DFT results

Formula, Symmetry, Theory, Result
CsZnFeTe₃, "Pmm2, #25", "r²SCAN linear response, mean field", molecular-field Néel point from a linear-response calculation 1073 K
Pt₄Se₃Br₂, "I4̄m2, #119", r²SCAN+rVV10, cell volume per atom 23.0 A^3/atom
ThCl₂F₂, "C2/m, #12", r2SCAN, D_calc 5.12 g/cm3; E_hull (compound itself excluded from the hull) 33 meV per atom; atomisation energy per atom 5.50 eV/atom
Li₅Ga₂Al₃O₁₀, "R3m, #160", r2SCAN, computed band-gap energy 5.25 eV